AgI<sub>3</sub> [R-3m, #166] was studied in HSE06, where its calculated band gap E<sub>g</sub> equals 1.11 eV.

Within PBEsol, BiNaTe<sub>2</sub> [R3m, #160] is found to have an E<sub>f</sub> of -0.50 eV per atom.

PbCuAsO<sub>4</sub> [P-1, #2] was studied in DD-RSH-CAM, where its calculated band gap E<sub>g</sub> equals 4.51 eV.

Within r²SCAN+SOC, AlCuRh [P-3m1, #164] is found to have an E<sub>f</sub> of -0.60 eV per atom.

AlAgCo<sub>2</sub> [P3m1, #156] was studied in r²SCAN, where its lowest q = 0 optical phonon frequency ν<sub>opt</sub> (minus sign if imaginary) equals 70.88 cm^-1.

Within PBEsol, TaKN<sub>2</sub> [I-42d, #122] is found to have an E<sub>f</sub> of -0.98 eV per atom.

Within HSE06, Be4CdS5 [I-4m2] is found to have a calculated smallest direct gap of 3.856 eV.

SiC [C2/m] was studied in HSE06, where its cell length a equals 10.11 Å, its cell length b equals 3.085 Å, its unit cell dimension c equals 5.574 Å, its density equals 3.105 g/cm3, its mean NN distance equals 1.750 Å and its conventional-cell β equals 99.17 degrees. Measurements on SiC (alpha, P63mc) find a density of 3.15 g/cm³ (single crystal).